DFT results

We ran r2SCAN+U shifted to the HSE06 gap on calcium yttrium cobalt oxide (Ca9Y3Co4O24) (#1) and found that its calculated E_onset − E_g is 0.00 eV, its direct absorption edge (α = 10 μm⁻¹) is 1.78 eV, its direct absorption coefficient at 589 nm is 27 per μm and its theoretical maximum power conversion efficiency of a 0.5 μm thick solar cell from direct absorption is 32.9 %.